[EAM (force field)] TaNi7 in #225: longitudinal acoustic velocity (polycrystalline average) = 5.434 km/s, shear sound speed (polycrystalline) = 2.889 km/s, Debye characteristic temperature from elastic data = 426.4 K
[r2SCAN meta-GGA] Gd2CoAl4Si2 in #139 (remark: doubtful: it includes the strain energy of another functional's geometry): formation enthalpy = -0.62 eV/atom